Simulation summary

According to transition-state theory on rev-vdW-DF2//r2SCAN+rVV10, the reaction [S]* + Si2Cl6 → Cl* + [S]Si(SiCl3)Cl2* at a full inhibitor layer of butanethiol (bound by BuSH → C4H9* + S* + ½ H2; 2.7 per nm²) on pristine W(110) (1.48 nm² supercell, gas pressure 10 Pa) (remark: not checked against measurements; an unconfirmed saddle; the product can fall back, so it assumes a further step that takes 1 s; the separated products may be too high; with estimated vibrations) has a log10 of the net rate per site in s⁻¹ at 250 °C, ignoring competing reactions of -14.5, a log10 of the net rate per site in s⁻¹ at 400 °C, ignoring competing reactions of -14.5 and a log10 of the net rate per site in s⁻¹ at 550 °C, ignoring competing reactions of -14.4.
According to transition-state theory on ωB97M-V//r2SCAN+rVV10, the reaction O-H* + MoO2Cl2 → O-MoO2Cl* + HCl at a full inhibitor layer of (dimethylamino)trimethylsilane (bound by SiMe3(NMe2) + H* → SiC3H9* + C2H7N; 2.7 per nm²) on a-Al$_{2}$O$_{3}$ slab with 7.2 surface OH per nm² (1.11 nm² supercell, gas pressure 10 Pa) (remark: not checked against measurements; one patch of a glass that a learned potential made; the slab has a lower form; with estimated vibrations) has a log10 of the net rate per site in s⁻¹ at 250 °C, ignoring competing reactions of -2.5, a log10 of the net rate per site in s⁻¹ at 400 °C, ignoring competing reactions of -2.1 and a log10 of the net rate per site in s⁻¹ at 550 °C, ignoring competing reactions of -1.9.
According to transition-state theory on HSE06-D3(BJ)//r2SCAN+rVV10, the reaction O-[C4H12NSi]* + HfCpCl3 → O-Hf(C5H5)Cl2* + [C4H12NSi]Cl (HfCpCl3 = trichloro(cyclopentadienyl)hafnium) at a full inhibitor layer of bis(dimethylamino)dimethylsilane (bound by SiMe2(NMe2)2 + H* → SiC4H12N* + C2H7N; 1.7 per nm²) on a-HfO$_{2}$ slab with 6.7 surface OH per nm² (1.19 nm² supercell, gas pressure 10 Pa) (remark: not checked against measurements; an unconfirmed saddle; one patch of a glass that a learned potential made; with estimated vibrations) has a log10 of the net rate per site in s⁻¹ at 150 °C, ignoring competing reactions of -18.4, a log10 of the net rate per site in s⁻¹ at 250 °C, ignoring competing reactions of -15.3 and a log10 of the net rate per site in s⁻¹ at 350 °C, ignoring competing reactions of -13.1.
At the transition-state theory on r2SCAN+rVV10 level, the reaction O-H* + Ru(tmm)(CO)3 → O-Ru(CO)3(tmm·H)* (Ru(tmm)(CO)3 = tricarbonyl(trimethylenemethane)ruthenium) at a full inhibitor layer of benzotriazole (bound by benzotriazole + OH* → C6H4N3* + H2O; 2.1 per nm²), less one molecule per cell, on amorphous SiO2 with 4.1 OH per nm² (1.45 nm² cell, gas at 10 Pa) (remark: not checked against measurements; a lower path may exist; one patch of a glass that a learned potential made; the product can fall back, so it assumes a further step that takes 1 s; the reference layer relaxed to a lower form; the slab has a lower form; with estimated vibrations) shows a log10 of the net rate per site in s⁻¹ at 150 °C, ignoring competing reactions of -10.6, a log10 of the net rate per site in s⁻¹ at 250 °C, ignoring competing reactions of -8.8 and a log10 of the net rate per site in s⁻¹ at 350 °C, ignoring competing reactions of -9.1.
At the transition-state theory on r2SCAN+rVV10 level, the reaction [C4H7O]* + Hf(OtBu)4 → OtBu* + [C4H7O]Hf(OtBu)3* (Hf(OtBu)4 = tetrakis(tert-butoxo)hafnium) at a full inhibitor layer of butanal (bound by butanal → C4H7O* + ½ H2; 3.8 per nm²) on pristine Ru(0001) (1.57 nm² supercell, gas pressure 10 Pa) (remark: not checked against measurements; from a constrained structure, not a true saddle; the final products' energy is unknown; with estimated vibrations) shows a log10 of the net rate per site in s⁻¹ at 150 °C, ignoring competing reactions of -35.3, a log10 of the net rate per site in s⁻¹ at 250 °C, ignoring competing reactions of -29.6 and a log10 of the net rate per site in s⁻¹ at 350 °C, ignoring competing reactions of -25.6.
At the transition-state theory on optB88-vdW//r2SCAN+rVV10 level, the reaction Ru(EtCp)2 → C14H17Ru* + H* (by C-H scission; Ru(EtCp)2 = bis(ethylcyclopentadienyl)ruthenium) at a full inhibitor layer of ethanol (bound by EtOH → C2H5O* + ½ H2; 4.7 per nm²), less one molecule per cell, on pristine Cu(111) (1.48 nm² supercell, gas pressure 10 Pa) (remark: not checked against measurements; an unconfirmed saddle; assumes that the H is carried off; the inhibitors move aside, over an unknown barrier; with estimated vibrations) shows a log10 of the net rate per site in s⁻¹ at 150 °C, ignoring competing reactions of -7.3, a log10 of the net rate per site in s⁻¹ at 250 °C, ignoring competing reactions of -6.0 and a log10 of the net rate per site in s⁻¹ at 350 °C, ignoring competing reactions of -5.1.
According to transition-state theory on optB88-vdW//r2SCAN+rVV10, the reaction Ru(tmm)(CO)3 → Ru(tmm)(CO)2* + CO (Ru(tmm)(CO)3 = tricarbonyl(trimethylenemethane)ruthenium) at a full inhibitor layer of pyridine (bound by pyridine + H* → C5H6N*; 1.4 per nm²), less one molecule per cell, on a-TiO$_{2}$ slab with 4.1 surface OH per nm² (1.46 nm² supercell, gas pressure 10 Pa) (remark: not checked against measurements; an unconfirmed saddle; one patch of a glass that a learned potential made; with estimated vibrations) has a log10 of the net rate per site in s⁻¹ at 150 °C, ignoring competing reactions of -12.2, a log10 of the net rate per site in s⁻¹ at 250 °C, ignoring competing reactions of -10.1 and a log10 of the net rate per site in s⁻¹ at 350 °C, ignoring competing reactions of -8.6.
According to transition-state theory on optB88-vdW//r2SCAN+rVV10, the reaction O-H* + HfCp2Me2 → O-Hf(C5H5)Me2* + CpH (HfCp2Me2 = bis(cyclopentadienyl)dimethylhafnium) on hydroxylated monoclinic ZrO$_{2}$($\bar{1}$11) facet bearing 4.5 bridging OH groups per square nanometer (1.33 nm² supercell, gas pressure 10 Pa) (remark: r2SCAN+rVV10 missed its lab check on sticking probabilities; a lower path may exist; includes a rearrangement of the surface; with estimated vibrations) has a log10 of the net rate per site in s⁻¹ at 150 °C, ignoring competing reactions of 1.7, a log10 of the net rate per site in s⁻¹ at 250 °C, ignoring competing reactions of 0.9, a log10 of the net rate per site in s⁻¹ at 350 °C, ignoring competing reactions of 0.4 and a log10 of the net rate per site in s⁻¹ at 450 °C, ignoring competing reactions of 0.1.